DFT-LDA run on ZrC2 in I41/amd finished: calculated energy gap = 0.00 eV
MACE-MPA-0 (machine-learned potential) run on CuNi in P-6m2, no. 187 finished: volume per atom = 11.4 Å3/atom
r2SCAN meta-GGA run on Ga2SeS in P-6m2, -0.5% biaxial strain in the (0001) plane finished: calculated minimum vertical band gap = 1.643 eV
HSE06@PBE run on NbTaK2O6 in Pm, no. 6, (001) biaxial strain, ε∥ = -2.25%, ε⊥ = 0 finished: calculated energy gap = 3.66 eV [experimental value: unstrained KTa0.5Nb0.5O3 (alloy): band gap 3.6 eV]
DFT (PBEsol) run on L11 PtCu in R-3m finished: volume per atom = 13.5 Å3/atom
revPBE run on Cu2Zn in I4/mmm, no. 139, (001) in-plane biaxial strain of +1% finished: density of states within about 0.2 eV of the Fermi energy = 0.308 states/eV per atom, mean carrier speed at the Fermi energy = 11.07 10⁵ m/s, average of the two in-plane principal stresses (tension taken as positive) = 0.152 GPa
PBE+U run on Fe2BaGeO6 in Cc, no. 9 finished: cell length a = 10.90 Å, lattice parameter b = 9.451 Å, lattice parameter c = 5.560 Å, conventional unit-cell parameter β = 108.2 degrees
DFT (PBE) run on lithium zinc nitride (LiZnN) in P-43m, no. 215 finished: refractive index difference ne − no = 0.000